Computed values

We ran r2SCAN on TaGdCa2O6 (space group Pc) and found that its mean Ca Bader volume is 11.6 Å^3, its mean Gd Bader volume is 14.7 Å^3, its mean Ta Bader volume is 8.9 Å^3 and its mean O Bader volume is 14.1 Å^3.

We ran r²SCAN+rVV10 on NaLiGa2Cl8 (space group I-4m2) and found that its mean Na Bader volume is 9.4 Å^3, its mean Li Bader volume is 4.6 Å^3, its mean Ga Bader volume is 10.9 Å^3 and its mean Cl Bader volume is 33.5 Å^3.

We ran r2SCAN on Rb3IO5 (space group Cmcm) and found that its mean Rb Bader volume is 25.8 Å^3, its mean I Bader volume is 10.8 Å^3 and its mean O Bader volume is 17.3 Å^3.

When CuNi9Zr2 (space group P4/mmm) is calculated with r2SCAN, the mean Zr Bader volume is 11.9 Å^3, the mean Ni Bader volume is 12.3 Å^3 and the mean Cu Bader volume is 10.8 Å^3.

We ran r2SCAN on Ca2RhRuO6 (space group P21/c) and found that its mean Ca Bader volume is 11.0 Å^3, its mean Rh Bader volume is 11.5 Å^3, its mean Ru Bader volume is 9.9 Å^3 and its mean O Bader volume is 11.6 Å^3.

We ran r2SCAN on CrMnCoGe (space group F-43m) and found that its mean Cr Bader volume is 10.6 Å^3, its mean Mn Bader volume is 11.8 Å^3, its mean Co Bader volume is 11.8 Å^3 and its mean Ge Bader volume is 14.8 Å^3.

When Ga3ZnNi4Sc2 (space group P-4m2) is calculated with r2SCAN, the mean Sc Bader volume is 11.4 Å^3, the mean Ni Bader volume is 15.5 Å^3, the mean Zn Bader volume is 13.9 Å^3 and the mean Ga Bader volume is 16.0 Å^3.

When SnAg2K2Se4 (space group P2/c) is calculated with r²SCAN+rVV10, the mean K Bader volume is 22.0 Å^3, the mean Ag Bader volume is 22.2 Å^3, the mean Sn Bader volume is 20.2 Å^3 and the mean Se Bader volume is 34.7 Å^3.

When YMgO4B (space group Pnma) is calculated with r2SCAN, the mean Mg Bader volume is 5.1 Å^3, the mean Y Bader volume is 12.0 Å^3, the mean B Bader volume is 1.7 Å^3 and the mean O Bader volume is 15.4 Å^3.

When CoCaO3 (space group C2/c) is calculated with r²SCAN+U, the mean Ca Bader volume is 11.2 Å^3, the mean Co Bader volume is 6.9 Å^3 and the mean O Bader volume is 11.7 Å^3.

We ran r2SCAN on CoNi8Rh4 (space group C2/m) and found that its mean Co Bader volume is 10.3 Å^3, its mean Ni Bader volume is 10.6 Å^3 and its mean Rh Bader volume is 14.4 Å^3.

We ran r2SCAN on Pt2YB2C (space group I4/mmm) and found that its mean Y Bader volume is 14.2 Å^3, its mean Pt Bader volume is 18.4 Å^3, its mean B Bader volume is 5.0 Å^3 and its mean C Bader volume is 16.0 Å^3.

When C4H4KN3O5 (space group P21/c) is calculated with r²SCAN+rVV10, the mean K Bader volume is 19.9 Å^3, the mean C Bader volume is 6.0 Å^3, the mean O Bader volume is 17.8 Å^3, the mean N Bader volume is 12.3 Å^3 and the mean H Bader volume is 1.8 Å^3.

We ran r2SCAN on Cu3Hf5 (space group P4/mmm) and found that its mean Hf Bader volume is 17.4 Å^3 and its mean Cu Bader volume is 18.5 Å^3.

We ran r²SCAN+rVV10 on C13H14AgF3N2O5S (space group P-1) and found that its mean F Bader volume is 15.3 Å^3.

We ran r2SCAN on AuSc5Sb2 (space group Pbam) and found that its mean Sc Bader volume is 13.4 Å^3, its mean Au Bader volume is 38.0 Å^3 and its mean Sb Bader volume is 39.1 Å^3.

When LuRbCs2Cl6 (space group Fm-3m) is calculated with r²SCAN+rVV10, the mean Cs Bader volume is 43.7 Å^3, the mean Rb Bader volume is 25.0 Å^3, the mean Lu Bader volume is 12.9 Å^3 and the mean Cl Bader volume is 36.9 Å^3.

When Cu2Rh5Cr (space group I4/mmm) is calculated with r2SCAN, the mean Cr Bader volume is 9.3 Å^3, the mean Rh Bader volume is 14.8 Å^3 and the mean Cu Bader volume is 10.9 Å^3.

When Ta5Se8 (space group C2/m) is calculated with r2SCAN, the mean Ta Bader volume is 14.5 Å^3 and the mean Se Bader volume is 25.5 Å^3.

When CsNbSe3 (space group Cmc21) is calculated with r²SCAN+rVV10, the mean Cs Bader volume is 35.9 Å^3, the mean Nb Bader volume is 13.5 Å^3 and the mean Se Bader volume is 33.9 Å^3.

We ran r2SCAN on Zn2La3 (space group I4/mmm) and found that its mean La Bader volume is 29.0 Å^3 and its mean Zn Bader volume is 28.1 Å^3.

We ran r2SCAN on BiCu5Sc12 (space group Immm) and found that its mean Sc Bader volume is 16.0 Å^3, its mean Cu Bader volume is 27.9 Å^3 and its mean Bi Bader volume is 43.6 Å^3.

When NiCoTi2 (space group Amm2) is calculated with r2SCAN, the mean Ti Bader volume is 10.1 Å^3, the mean Co Bader volume is 16.7 Å^3 and the mean Ni Bader volume is 16.3 Å^3.

When GaRuTa (space group P-62m) is calculated with r2SCAN, the mean Ta Bader volume is 14.1 Å^3, the mean Ru Bader volume is 18.5 Å^3 and the mean Ga Bader volume is 13.6 Å^3.

We ran r2SCAN on AlAuZr2 (space group P4/mmm) and found that its mean Zr Bader volume is 16.4 Å^3, its mean Au Bader volume is 23.6 Å^3 and its mean Al Bader volume is 20.8 Å^3.

When PdSc2Ge (space group P21/m) is calculated with r2SCAN, the mean Sc Bader volume is 11.6 Å^3, the mean Pd Bader volume is 26.5 Å^3 and the mean Ge Bader volume is 26.8 Å^3.

We ran r²SCAN+rVV10 on C10H11N3O5 (space group P-1) and found that its mean C Bader volume is 8.5 Å^3, its mean H Bader volume is 4.5 Å^3, its mean O Bader volume is 17.3 Å^3 and its mean N Bader volume is 11.5 Å^3.

We ran r2SCAN on Au3AgLa6 (space group P21/m) and found that its mean La Bader volume is 26.4 Å^3, its mean Ag Bader volume is 35.8 Å^3 and its mean Au Bader volume is 34.0 Å^3.

We ran r2SCAN on AgPdSrGe2 (space group I-4m2) and found that its mean Sr Bader volume is 18.6 Å^3, its mean Pd Bader volume is 21.6 Å^3, its mean Ag Bader volume is 20.4 Å^3 and its mean Ge Bader volume is 21.1 Å^3.

We ran r²SCAN+rVV10 on Ag4Cl5 (space group P-1) and found that its mean Ag Bader volume is 18.3 Å^3 and its mean Cl Bader volume is 24.2 Å^3.

We ran r2SCAN on Bi2Pd6Ca (space group P-3m1) and found that its mean Ca Bader volume is 13.3 Å^3, its mean Pd Bader volume is 18.6 Å^3 and its mean Bi Bader volume is 22.4 Å^3.

We ran r2SCAN on BiTa7O19 (space group P-6c2) and found that its mean Bi Bader volume is 18.1 Å^3, its mean Ta Bader volume is 8.9 Å^3 and its mean O Bader volume is 13.1 Å^3.